Simulation summary

crystal & case & functional & remark & isotropic hyperfine coupling constant of ¹⁷⁷Hf [MHz] & ¹⁷⁷Hf dipolar HFC A$_{dip}$ (A∥ = A$_{iso}$ + 2A_dip) [MHz] \\
\hline
m-HfO$_2$ & (Va$_{Hf}$–Si$_{Hf}$) defect complex, charge -3, spin 1/2, about C1 symmetry, nucleus: Hf with 7 O at 2.02 to 2.26 Å, 3.65 Å from the atom with the most spin & HSE06 & the isotropic part lacks core polarization & -1.74 & 0.08 \\